Relaxed structures from a DFT study of interstitial Ge at the perfect screw dislocation in Ge (Fd-3m)

They can include metastable forms and reference structures, such as a clean host or a free molecule. Learned potentials proposed many of the starting structures, and made any amorphous part.

The defect in the dipole's cell (Ge577, charge -1, net moment 1 μB), relaxed in r2SCAN:
577
Lattice="21.2816 -19.7002 2.0054 20.7081 19.7002 -2.014 0 0 16.0607" pbc="T T T"
Ge 30.172 10.251 -1.003
Ge 27.839 9.477 -0.77
Ge 13.866 6.908 -0.666
Ge 13.87 9.368 -0.732
Ge 25.522 6.194 -0.564
Ge 16.189 10.209 -0.588
Ge 23.176 10.286 -0.568
Ge 16.185 12.67 -0.552
Ge 25.488 13.593 -0.608
Ge 18.555 6.136 -0.493
Ge 20.869 6.982 -0.482
Ge 20.859 9.442 -0.526
Ge 23.169 12.748 -0.515
Ge 18.5 13.51 -0.473
Ge 18.587 3.679 -0.347
Ge 18.474 15.969 -0.333
Ge 20.78 16.824 -0.311
Ge 20.712 19.28 -0.051
Ge 14.189 -0.476 0.044
Ge 16.446 0.376 -0.038
Ge 40.798 0.402 0.01
Ge 5.84 0.474 0.086
Ge 25.754 -3.654 0.393
Ge 14.115 -2.94 0.37
Ge 5.715 2.923 0.373
Ge 36.034 3.596 0.406
Ge 28.072 -2.804 0.525
Ge 33.701 2.732 0.553
Ge 8.047 3.674 0.626
Ge 11.826 -6.297 0.745
Ge 11.836 -3.877 0.665
Ge 8.047 6.154 0.727
Ge 30.469 -6.955 0.863
Ge 31.351 6.958 0.877
Ge 31.356 9.422 0.95
Ge 10.361 9.428 1
Ge 9.472 -6.988 1.083
Ge 10.361 6.959 1.084
Ge 32.786 -6.147 1.195
Ge 29.006 6.23 1.207
Ge 12.696 10.209 1.225
Ge 32.744 -3.661 1.302
Ge 29.009 3.792 1.272
Ge 26.675 10.295 1.283
Ge 26.674 12.762 1.346
Ge 7.065 -2.774 1.438
Ge 12.753 2.798 1.399
Ge 15.053 6.103 1.388
Ge 17.363 9.402 1.435
Ge 24.35 9.471 1.421
Ge 15.01 13.496 1.44
Ge 15.072 3.643 1.542
Ge 22.041 6.168 1.533
Ge 17.372 6.942 1.486
Ge 24.357 7.011 1.455
Ge 19.681 10.244 1.48
Ge 19.67 12.702 1.526
Ge 21.983 13.547 1.516
Ge 4.751 -3.639 1.562
Ge 35.088 -2.924 1.587
Ge 31.338 -0.314 1.601
Ge 26.713 2.915 1.583
Ge 10.755 -0.568 1.671
Ge 19.761 2.856 1.696
Ge 22.068 3.708 1.671
Ge 21.952 16.005 1.662
Ge 34.95 -0.469 1.906
Ge 26.702 0.458 1.924
Ge 17.537 -0.457 2.032
Ge 24.423 -0.392 1.992
Ge 2.287 0.441 1.989
Ge 12.971 0.37 1.959
Ge 19.836 0.401 1.978
Ge 37.287 0.36 2.017
Ge 6.978 -0.339 2.114
Ge 20.035 -16.842 2.28
Ge 22.341 -15.984 2.298
Ge 22.244 -3.696 2.298
Ge 17.595 -2.914 2.272
Ge 24.553 -2.842 2.341
Ge 22.321 -13.525 2.432
Ge 19.957 -7.003 2.434
Ge 22.273 -6.156 2.443
Ge 15.287 -3.758 2.379
Ge 37.245 2.813 2.358
Ge 4.543 3.744 2.386
Ge 17.645 -12.776 2.478
Ge 24.636 -12.68 2.507
Ge 17.644 -10.312 2.527
Ge 24.639 -10.217 2.539
Ge 19.963 -9.464 2.481
Ge 15.3 -6.216 2.52
Ge 15.322 -13.628 2.571
Ge 26.971 -6.902 2.61
Ge 10.625 -2.894 2.611
Ge 12.983 -9.504 2.734
Ge 26.957 -9.365 2.677
Ge 12.987 -7.052 2.739
Ge 29.317 -3.591 2.657
Ge 32.537 3.635 2.687
Ge 29.308 -6.081 2.803
Ge 9.201 3.008 2.759
Ge 32.535 6.105 2.814
Ge 9.105 0.598 3.045
Ge 30.175 10.26 3.016
Ge 33.976 -7.034 3.215
Ge 8.299 -6.13 3.163
Ge 11.55 6.116 3.161
Ge 8.316 -3.655 3.282
Ge 31.586 -2.661 3.27
Ge 30.187 3.018 3.255
Ge 11.552 3.645 3.308
Ge 13.875 6.93 3.35
Ge 27.847 7.012 3.271
Ge 13.869 9.393 3.278
Ge 27.844 9.473 3.261
Ge 16.191 10.217 3.424
Ge 23.172 10.279 3.443
Ge 25.483 13.581 3.393
Ge 30.058 0.621 3.462
Ge 18.546 6.129 3.518
Ge 25.524 6.197 3.458
Ge 20.862 6.976 3.528
Ge 20.854 9.436 3.486
Ge 16.183 12.677 3.456
Ge 23.165 12.739 3.495
Ge 18.499 13.516 3.541
Ge 36.276 -3.743 3.588
Ge 3.546 -2.836 3.63
Ge 16.263 2.816 3.611
Ge 25.544 3.738 3.588
Ge 38.588 -2.91 3.698
Ge 23.237 2.892 3.701
Ge 18.576 3.669 3.662
Ge 18.477 15.976 3.681
Ge 20.782 16.827 3.707
Ge 38.541 -0.453 3.955
Ge 3.383 -0.391 3.982
Ge 21.008 -0.423 4.01
Ge 27.894 -0.364 3.975
Ge 16.307 0.369 3.983
Ge 23.292 0.436 3.976
Ge 40.84 0.403 4.001
Ge 20.712 19.281 3.989
Ge 13.988 -0.492 4.094
Ge 33.895 0.363 4.081
Ge 5.639 0.46 4.062
Ge 23.52 -16.805 4.277
Ge 18.849 -16.031 4.32
Ge 18.765 -3.734 4.297
Ge 21.07 -2.879 4.271
Ge 21.146 -12.722 4.45
Ge 18.789 -6.192 4.435
Ge 25.744 -3.648 4.421
Ge 14.113 -2.94 4.383
Ge 5.713 2.924 4.387
Ge 36.064 3.639 4.434
Ge 18.829 -13.571 4.462
Ge 25.809 -13.498 4.517
Ge 21.14 -10.262 4.491
Ge 23.46 -9.418 4.531
Ge 16.475 -7.033 4.514
Ge 23.454 -6.957 4.478
Ge 28.065 -2.801 4.547
Ge 14.158 -12.796 4.629
Ge 16.477 -9.494 4.55
Ge 25.774 -6.112 4.574
Ge 11.78 -3.691 4.641
Ge 33.745 2.795 4.595
Ge 28.13 -12.679 4.689
Ge 14.162 -10.339 4.692
Ge 28.135 -10.219 4.7
Ge 11.781 -6.171 4.746
Ge 7.992 3.862 4.68
Ge 31.714 -0.498 4.776
Ge 8.003 6.282 4.756
Ge 30.481 -6.965 4.874
Ge 31.348 6.951 4.892
Ge 30.464 -9.43 4.953
Ge 10.368 9.434 5.013
Ge 31.354 9.417 4.965
Ge 9.466 -6.973 5.108
Ge 10.357 6.972 5.09
Ge 32.828 -6.242 5.204
Ge 32.822 -3.803 5.216
Ge 29.019 6.187 5.257
Ge 12.702 10.206 5.257
Ge 26.659 10.313 5.292
Ge 7.074 -2.815 5.419
Ge 12.762 2.76 5.444
Ge 29.021 3.724 5.353
Ge 15.049 6.089 5.4
Ge 17.363 9.398 5.447
Ge 24.343 9.472 5.436
Ge 26.657 12.77 5.362
Ge 22.033 6.171 5.546
Ge 17.369 6.936 5.5
Ge 24.347 7.012 5.469
Ge 19.681 10.243 5.493
Ge 19.674 12.704 5.537
Ge 15.022 13.487 5.462
Ge 21.99 13.552 5.529
Ge 4.755 -3.659 5.563
Ge 35.112 -2.929 5.608
Ge 26.703 2.923 5.613
Ge 15.078 3.622 5.561
Ge 9.07 0.552 5.686
Ge 19.752 2.857 5.706
Ge 22.059 3.712 5.683
Ge 21.962 16.012 5.675
Ge 26.75 0.471 5.948
Ge 17.537 -0.459 5.993
Ge 35.188 -0.466 5.957
Ge 6.855 -0.387 5.978
Ge 24.456 -0.388 6.024
Ge 19.82 0.402 5.961
Ge 37.448 0.378 6.026
Ge 12.849 0.325 6.121
Ge 2.299 0.439 6.054
Ge 20.042 -16.843 6.286
Ge 22.348 -15.993 6.307
Ge 22.242 -3.692 6.317
Ge 17.587 -2.913 6.278
Ge 22.326 -13.533 6.444
Ge 15.283 -3.763 6.397
Ge 24.55 -2.838 6.367
Ge 37.279 2.822 6.368
Ge 4.541 3.741 6.397
Ge 17.655 -12.758 6.496
Ge 24.642 -12.69 6.522
Ge 17.65 -10.299 6.544
Ge 19.967 -9.456 6.499
Ge 19.959 -6.997 6.454
Ge 15.3 -6.22 6.526
Ge 22.274 -6.151 6.461
Ge 15.337 -13.601 6.599
Ge 24.635 -10.232 6.553
Ge 26.957 -6.951 6.621
Ge 9.201 2.876 6.626
Ge 12.977 -9.499 6.719
Ge 26.961 -9.416 6.687
Ge 12.979 -7.039 6.703
Ge 29.29 -3.668 6.68
Ge 32.508 3.624 6.718
Ge 29.285 -6.138 6.814
Ge 10.626 -3.022 6.773
Ge 32.521 6.102 6.835
Ge 30.169 10.257 7.028
Ge 10.722 -0.612 7.058
Ge 8.278 -6.127 7.186
Ge 31.661 -3.079 7.237
Ge 31.807 -0.657 7.249
Ge 11.529 6.11 7.169
Ge 33.988 -7.041 7.26
Ge 8.276 -3.657 7.329
Ge 11.511 3.636 7.291
Ge 27.821 7.056 7.259
Ge 13.874 9.36 7.291
Ge 27.83 9.5 7.262
Ge 30.188 2.868 7.35
Ge 13.868 6.902 7.361
Ge 16.191 10.203 7.44
Ge 25.486 13.597 7.418
Ge 18.552 6.138 7.534
Ge 25.515 6.203 7.471
Ge 20.865 6.985 7.545
Ge 20.856 9.444 7.503
Ge 23.174 10.289 7.459
Ge 16.19 12.663 7.473
Ge 23.167 12.75 7.514
Ge 36.294 -3.756 7.599
Ge 3.566 -2.836 7.636
Ge 16.279 2.824 7.635
Ge 25.528 3.745 7.61
Ge 18.504 13.508 7.557
Ge 38.598 -2.913 7.72
Ge 23.22 2.896 7.714
Ge 18.583 3.681 7.68
Ge 18.482 15.966 7.7
Ge 20.786 16.823 7.722
Ge 38.567 -0.459 8.003
Ge 3.521 -0.389 8.01
Ge 20.957 -0.422 8.016
Ge 27.835 -0.397 8.032
Ge 33.938 0.32 7.985
Ge 16.443 0.378 7.987
Ge 23.247 0.439 7.972
Ge 40.838 0.406 8.032
Ge 20.719 19.278 7.986
Ge 14.186 -0.475 8.071
Ge 5.839 0.473 8.116
Ge 23.516 -16.804 8.3
Ge 18.874 -16.021 8.333
Ge 18.753 -3.729 8.31
Ge 21.057 -2.877 8.285
Ge 25.744 -3.666 8.431
Ge 14.114 -2.939 8.398
Ge 30.038 0.564 8.353
Ge 5.713 2.921 8.402
Ge 36.077 3.625 8.439
Ge 18.841 -13.564 8.474
Ge 25.811 -13.501 8.541
Ge 21.154 -12.72 8.461
Ge 21.144 -10.262 8.504
Ge 23.461 -9.421 8.545
Ge 16.464 -7.033 8.532
Ge 23.452 -6.962 8.493
Ge 18.779 -6.189 8.45
Ge 14.146 -12.781 8.647
Ge 16.471 -9.493 8.567
Ge 25.771 -6.128 8.584
Ge 28.063 -2.826 8.572
Ge 33.762 2.762 8.575
Ge 14.144 -10.312 8.706
Ge 28.129 -10.214 8.748
Ge 11.836 -3.876 8.694
Ge 8.046 3.67 8.656
Ge 28.124 -12.666 8.757
Ge 11.826 -6.296 8.775
Ge 8.046 6.149 8.758
Ge 30.473 -6.98 8.894
Ge 31.348 6.97 8.908
Ge 30.466 -9.444 8.973
Ge 10.363 9.415 9.034
Ge 31.356 9.432 8.981
Ge 9.472 -6.983 9.114
Ge 10.361 6.949 9.115
Ge 32.813 -6.242 9.242
Ge 28.992 6.28 9.237
Ge 32.824 -3.796 9.315
Ge 28.99 3.857 9.303
Ge 12.706 10.17 9.264
Ge 26.666 10.316 9.312
Ge 12.752 2.799 9.43
Ge 15.052 6.104 9.419
Ge 26.669 12.776 9.376
Ge 7.064 -2.773 9.467
Ge 17.371 6.941 9.517
Ge 24.347 7.021 9.484
Ge 17.363 9.4 9.467
Ge 24.345 9.48 9.451
Ge 19.68 10.244 9.512
Ge 15.022 13.47 9.475
Ge 21.983 13.547 9.548
Ge 4.749 -3.637 9.591
Ge 35.129 -2.952 9.618
Ge 26.708 2.92 9.613
Ge 15.072 3.643 9.573
Ge 22.033 6.174 9.563
Ge 19.67 12.702 9.559
Ge 10.754 -0.566 9.7
Ge 19.751 2.858 9.726
Ge 22.055 3.714 9.701
Ge 21.951 16.005 9.698
Ge 35.102 -0.496 9.955
Ge 24.371 -0.395 10.023
Ge 2.292 0.439 10.023
Ge 12.971 0.37 9.988
Ge 19.814 0.404 10.009
Ge 37.385 0.368 10.031
Ge 26.634 0.454 9.953
Ge 17.521 -0.456 10.062
Ge 6.975 -0.339 10.146
Ge 20.047 -16.839 10.306
Ge 22.35 -15.983 10.327
Ge 22.235 -3.699 10.328
Ge 17.59 -2.913 10.303
Ge 15.284 -3.757 10.409
Ge 24.54 -2.843 10.371
Ge 37.27 2.818 10.389
Ge 4.543 3.741 10.417
Ge 22.323 -13.525 10.462
Ge 17.658 -12.765 10.508
Ge 24.637 -12.685 10.537
Ge 19.967 -9.461 10.511
Ge 19.956 -7.002 10.465
Ge 22.27 -6.156 10.474
Ge 15.338 -13.607 10.603
Ge 17.649 -10.304 10.557
Ge 24.635 -10.224 10.569
Ge 26.957 -6.924 10.64
Ge 15.299 -6.214 10.55
Ge 10.626 -2.891 10.64
Ge 26.952 -9.382 10.708
Ge 29.308 -3.658 10.697
Ge 32.553 3.649 10.7
Ge 12.984 -9.499 10.765
Ge 12.987 -7.048 10.769
Ge 29.294 -6.13 10.83
Ge 9.2 3.006 10.791
Ge 32.544 6.117 10.838
Ge 30.072 0.618 10.92
Ge 30.173 10.27 11.045
Ge 9.104 0.597 11.077
Ge 8.298 -6.124 11.193
Ge 30.199 3.023 11.231
Ge 11.549 6.113 11.197
Ge 33.997 -7.086 11.263
Ge 8.316 -3.651 11.313
Ge 31.655 -2.976 11.282
Ge 11.552 3.643 11.341
Ge 27.828 7.05 11.291
Ge 13.872 9.382 11.324
Ge 27.836 9.501 11.289
Ge 13.877 6.922 11.389
Ge 25.482 13.583 11.429
Ge 25.516 6.206 11.483
Ge 20.853 9.437 11.519
Ge 16.194 10.209 11.46
Ge 23.17 10.281 11.477
Ge 16.186 12.667 11.497
Ge 23.164 12.741 11.529
Ge 36.286 -3.774 11.625
Ge 16.261 2.817 11.644
Ge 25.53 3.748 11.608
Ge 18.544 6.131 11.552
Ge 20.86 6.978 11.562
Ge 18.499 13.514 11.577
Ge 38.591 -2.918 11.732
Ge 3.546 -2.836 11.663
Ge 23.226 2.896 11.726
Ge 18.573 3.671 11.696
Ge 18.469 15.974 11.723
Ge 20.775 16.825 11.743
Ge 27.97 -0.331 11.912
Ge 31.818 -0.635 12.026
Ge 38.548 -0.461 12.007
Ge 3.38 -0.392 12.019
Ge 20.983 -0.423 12.038
Ge 16.303 0.371 12.019
Ge 23.257 0.441 12.002
Ge 34.03 0.353 12.035
Ge 40.844 0.397 12.042
Ge 20.701 19.279 12.035
Ge 13.985 -0.49 12.127
Ge 5.638 0.46 12.097
Ge 23.521 -16.808 12.309
Ge 18.761 -3.734 12.327
Ge 21.065 -2.878 12.301
Ge 18.87 -16.027 12.351
Ge 25.752 -3.635 12.439
Ge 14.112 -2.939 12.415
Ge 5.712 2.923 12.421
Ge 18.838 -13.567 12.493
Ge 25.807 -13.502 12.549
Ge 21.153 -12.719 12.481
Ge 21.144 -10.258 12.521
Ge 16.475 -7.031 12.545
Ge 23.457 -6.952 12.507
Ge 18.789 -6.191 12.466
Ge 36.075 3.636 12.462
Ge 16.48 -9.49 12.581
Ge 23.463 -9.415 12.561
Ge 25.777 -6.104 12.602
Ge 28.073 -2.772 12.555
Ge 33.76 2.783 12.595
Ge 14.167 -12.787 12.658
Ge 28.128 -12.687 12.721
Ge 14.164 -10.332 12.723
Ge 28.129 -10.23 12.733
Ge 11.779 -3.687 12.671
Ge 7.991 3.861 12.712
Ge 11.781 -6.166 12.776
Ge 8.001 6.281 12.789
Ge 30.465 -6.987 12.911
Ge 31.353 6.96 12.912
Ge 30.458 -9.447 12.986
Ge 31.356 9.424 12.989
Ge 9.466 -6.965 13.138
Ge 10.355 6.972 13.124
Ge 10.364 9.434 13.051
Ge 32.822 -6.304 13.237
Ge 29.019 6.202 13.243
Ge 32.824 -3.885 13.303
Ge 29.013 3.748 13.313
Ge 12.696 10.208 13.298
Ge 26.66 10.313 13.33
Ge 15.05 6.087 13.439
Ge 26.658 12.77 13.398
Ge 7.074 -2.814 13.451
Ge 12.762 2.759 13.478
Ge 17.37 6.935 13.536
Ge 24.348 7.012 13.5
Ge 17.364 9.397 13.484
Ge 24.344 9.472 13.468
Ge 19.682 10.243 13.527
Ge 15.015 13.485 13.496
Ge 4.755 -3.658 13.598
Ge 35.103 -2.947 13.622
Ge 26.703 2.926 13.615
Ge 15.079 3.621 13.597
Ge 22.034 6.171 13.578
Ge 19.674 12.703 13.572
Ge 21.99 13.551 13.562
Ge 9.072 0.552 13.718
Ge 19.753 2.857 13.739
Ge 22.059 3.712 13.714
Ge 21.961 16.011 13.708
Ge 26.773 0.474 13.908
Ge 17.537 -0.458 14.029
Ge 35.111 -0.498 14.046
Ge 6.856 -0.385 14.011
Ge 24.469 -0.383 14.01
Ge 19.821 0.402 14
Ge 2.291 0.437 14.093
Ge 37.392 0.351 14.06
Ge 12.85 0.324 14.156
Ge 20.044 -16.848 14.323
Ge 22.349 -15.995 14.341
Ge 22.248 -3.689 14.342
Ge 17.588 -2.912 14.31
Ge 15.283 -3.761 14.428
Ge 24.556 -2.83 14.387
Ge 37.263 2.8 14.404
Ge 4.54 3.742 14.43
Ge 22.326 -13.535 14.477
Ge 17.658 -12.759 14.525
Ge 19.969 -9.455 14.53
Ge 19.961 -6.995 14.484
Ge 22.277 -6.148 14.491
Ge 31.644 -0.61 14.499
Ge 15.341 -13.601 14.627
Ge 24.641 -12.69 14.553
Ge 17.652 -10.298 14.574
Ge 24.634 -10.231 14.584
Ge 26.954 -6.947 14.649
Ge 15.302 -6.218 14.557
Ge 12.979 -9.494 14.749
Ge 26.959 -9.414 14.716
Ge 12.98 -7.035 14.733
Ge 29.274 -3.656 14.679
Ge 9.201 2.876 14.658
Ge 32.531 3.643 14.726
Ge 29.277 -6.127 14.843
Ge 10.627 -3.021 14.805
Ge 32.529 6.115 14.853
Ge 10.723 -0.612 15.092
Ge 8.278 -6.126 15.218
Ge 31.608 -2.96 15.189
Ge 11.528 6.112 15.202
Ge 33.978 -7.036 15.311
Ge 30.19 2.952 15.284
Ge 11.511 3.638 15.323
Ge 27.837 7.024 15.285
Ge 8.276 -3.657 15.361
Ge 36.263 -3.759 15.637
Ge 25.54 3.736 15.631
Ge 3.565 -2.837 15.669
Ge 16.282 2.821 15.669
Ge 23.232 2.891 15.739
Ge 38.571 -2.911 15.756
Ge 30.028 0.577 15.803
Ge 3.522 -0.389 16.043
Ge 20.986 -0.421 16.043
Ge 27.835 -0.385 16.007
Ge 33.621 0.277 15.999
Ge 23.289 0.435 15.993
Ge 38.511 -0.457 16.052
Ge 23.514 -16.805 16.335
Ge 18.76 -3.727 16.34
Ge 21.068 -2.876 16.314
Ge 18.859 -16.032 16.366
Ge 18.834 -13.572 16.506
Ge 21.149 -12.724 16.492
Ge 21.143 -10.264 16.535
Ge 23.456 -6.958 16.523
Ge 18.783 -6.187 16.48
Ge 25.811 -13.499 16.573
Ge 16.474 -9.49 16.598
Ge 23.461 -9.418 16.576
Ge 16.468 -7.031 16.562
Ge 25.776 -6.117 16.613
Ge 14.151 -12.775 16.674
Ge 14.148 -10.307 16.735
Ge 28.123 -12.66 16.788
Ge 28.129 -10.206 16.779
Ge 30.462 -9.424 17.004
